BaPdS2(010) (Cmcm) deposited on TiO2(101) (P4_2/mnm) by r²SCAN+rVV10 with HSE06 band edges → hole barrier from the film into the substrate 2.00 eV, electron barrier from the substrate into the film -0.17 eV
Fdd2 PdF4(110) on R-3 CrBr3(0001) by r²SCAN+rVV10 with HSE06 band edges → hole barrier from the film into the substrate -1.13 eV, electron barrier from the substrate into the film -1.18 eV
BaSe3(001) (P-42_1m) deposited on SiO2(001) (P4_12_12) by r²SCAN+rVV10 with HSE06 band edges → hole barrier from the film into the substrate 3.42 eV, electron barrier from the substrate into the film -2.28 eV
CsH(111) (Fm-3m) deposited on MgWO4(010) (P2/c) by r²SCAN+rVV10 with HSE06 band edges → hole barrier from the film into the substrate 4.26 eV, electron barrier from the substrate into the film 2.67 eV